r2SCAN on HSE06 geometries gives the point defect Rh_i in c-Si (charge +1, spin 1, about Td symmetry, nucleus: Si with 4 Si at 2.35 Å, 4.75 Å from the atom with the most spin, mean of 4 alike) (remark: the isotropic part lacks core polarization) an isotropic hyperfine interaction with the ²⁹Si nucleus of 0.87 MHz and a silicon-29 dipolar hyperfine coupling constant (A∥ − A_iso)/2 of -0.04 MHz.